Computed values

DD-PBE0 on HSE06 geometries run on GaN, Auᵢ defect, +2 charge state, S = 1/2, symmetry close to Cs finished: net spin on all the Au atoms = 0.11 electrons, net spin on all the Ga atoms = -0.01 electrons, net spin on all the N atoms = 0.90 electrons
hybrid DFT (HSE06) run on diamond cubic Si [Fd-3m], Au on Si's site next to interstitial Mn, charge +1, spin 3/2, about C3v symmetry (remark: may be spin-contaminated; sensitive to the k-mesh) finished: net spin on all the Au atoms = -0.26 electrons, net spin on all the Mn atoms = 4.10 electrons, net spin on all the Si atoms = -0.84 electrons